Crystal, Space group, Functional, Charge-current spin polarization Pj [%]
InRbTe3Yb, "Cmcm, orthorhombic", r²SCAN+rVV10, 15
Sr5Pa3O12, P-62m, DFT (r2SCAN), 100
Ce2CrCs2Se6, "C2/m, monoclinic", r²SCAN+rVV10, 100
CsCuCrTe2Se, P21/m, r²SCAN+rVV10, -5
CaMn2O6S2Sr4, "P-4m2, tetragonal", DFT (r2SCAN), 100
Na3Pu3S8V, "R-3m, rhombohedral", DFT (r2SCAN), 100
KNp2S4, "P2/m, monoclinic", r²SCAN+rVV10, 100
K2Ni2Se4U, "P-1, triclinic", DFT (r2SCAN), 100